Compound  Space group  System  Functional  Remark  Result  experimental value
SrCuPF  P4/nmm  -  r2SCAN+rVV10  -  modulus of elasticity in shear 42 GPa; Young's modulus 108 GPa  -
SrLaZnTl  F$\bar{4}$3m, no. 216  spin-orbit: if heavy  Eliashberg theory (on r2SCAN's linear response, with PBEsol's spin-orbit correction)  -  superconducting critical temperature T$_{c}$ (isotropic Migdal–Eliashberg, r2SCAN, with any spin–orbit coupling correction) 0.0 K; anisotropic Migdal–Eliashberg critical temperature T$_{c}$ (r²SCAN, SOC-corrected where applicable) 0.0 K; electron-phonon mass enhancement parameter λ at the r2SCAN level, after any spin-orbit coupling correction 0.27; Allen-Dynes logarithmic average frequency ω$_{ln}$ (r2SCAN, any SOC correction included) 8.1 meV; Sommerfeld constant from r2SCAN with any spin-orbit coupling correction included 4.00 mJ/(mol K²); twice the first moment of the Eliashberg function α²F(ω) 23 meV²  -
Li$_{2}$ZnAl$_{2}$(CN$_{2}$)$_{5}$  C222$_{1}$, no. 20  -  B3LYP  -  calculated energy band gap 4.1 eV  -
MgNbB$_{4}$  Immm, no. 71  (112) facet  r2SCAN meta-GGA  -  surface energy σ 2.6 J m-2  -
Mg2Si5N8  Cc  (11-1) surface  r2SCAN meta-GGA  may be polar  surface energy σ 2.4 J m-2  -
Mg$_{2}$Si$_{5}$O$_{12}$  Pmma, no. 51  -  r2SCAN meta-GGA  -  ΔH$_{f}$ -3.0 eV/atom  -
Cs$_{5}$GeSb$_{2}$As  Pnma, no. 62  temperature: 300  r2SCAN meta-GGA  -  LTC in the direction of easiest heat flow at 300 K from the phonon Boltzmann equation at the r2SCAN level 0.26 W/mK; directionally averaged lattice thermal conductivity κ$_{l}$ at 300 K for a monoisotopic composition (Peierls–Boltzmann equation, r2SCAN) 0.19 W/mK; relative weight of four-phonon processes in the scattering of heat-conducting phonons at 300 K (r2SCAN Boltzmann transport) 17.1 %; mean free path above which phonons carry half of the heat at 300 K (Boltzmann transport, r²SCAN) 3.0 nm; lattice thermal conductivity along the a axis at 300 K from the Boltzmann transport equation with r2SCAN 0.17 W/mK; κ$_{lat}$,b (300 K, BTE, r2SCAN) 0.26 W/mK  -
AcMg$_{2}$In  Fm$\bar{3}$m, no. 225  -  DFT (PBEsol)  -  mass density 6.08 g cm⁻³; energy relative to competing phases 164 meV per atom; DOS(E$_{F}$) 0.38 per eV per atom  -
UWO$_{6}$  P2$_{1}$, no. 4  -  r2SCAN+U  -  ε$_{∞}$ 5.09; lowest optic-mode frequency ω$_{opt}$,min 59 cm-1; maximum zone-center phonon frequency with LO-TO splitting 1003 cm-1; largest principal refractive index 2.31; largest principal Born effective charge of W 9.67 e  -
Ca7Bi3O2  Cmmm  -  r2SCAN, for the best-conducting or the mean polarisation  above a zero of ε1 at 1.25 eV that is too damped to count  first plasmon energy E$_{p}$ (best-conducting or mean polarisation) 8.93 eV  -
distorted rutile MoO$_{2}$  -  -  DFT (PBEsol)  -  mass density 6.53 g cm⁻³; energy relative to competing phases -50 meV per atom; DOS(E$_{F}$) 0.18 per eV per atom  density 6470 kg/m³ (298 K)
KCuO$_{2}$  Pmmm, no. 47  -  HSE06 hybrid DFT  -  calculated minimum direct energy gap 3.01 eV; mass density 3.90 g cm⁻³; energy relative to competing phases 63 meV per atom  -